r2SCAN+rVV10 predicts that BaIr2F12 (P-1) has a bulk modulus B_0 of 28 GPa.
r2SCAN + SOC gives Y₂PoS₂ (P3̄m1, #164) a r2SCAN-calculated gap including spin-orbit effects of 1.09 eV.
r²SCAN gives Pd₂MgSc₃ (P4/mmm, #123) a reflectivity (450 nm) of 33 %, a reflectivity (550 nm) of 48 %, a reflectivity (633 nm) of 56 % and a reflectivity (650 nm) of 56 %.
r²SCAN predicts that Ga₂Ir₂NiCoTi₂ (P4̄m2, #115) has a total magnetic moment per atom of 0.00 μB/atom.